Computed values

We ran HSE06 hybrid DFT on Mg2ZnSeS2 [Cmc2_1] and found that its HSE06 Fermi surface complexity factor for electrons is 1, its effective mass m* of electrons along the axis of smallest mass from the HSE06 hybrid functional is 0.22 m_0, its largest principal electron effective mass (HSE06) is 0.24 m_0, its HSE06 minimum direct CB1–CB2 splitting near the CBM is 1.1 eV, its assured electron complexity factor (HSE06) is 1 and its assured conduction-band density of states effective mass at the HSE06 level is 0.23 m_0.